MACE-MPA-0 (machine-learned potential) gives Al<sub>4</sub>Rh<sub>2</sub>Mn (P4/mmm) (in the unit cell of MnRh<sub>2</sub>Cd<sub>4</sub>) an elastic modulus C<sub>44</sub> of 40.57 GPa, a Poisson's ratio (Hill) of 0.106, a v<sub>L</sub> (polycrystal) of 3.897 km s⁻¹, a transverse sound velocity v<sub>t</sub> of the polycrystalline aggregate of 2.587 km s⁻¹ and a Debye temperature Θ<sub>D</sub> from the average sound velocity of 314.9 K.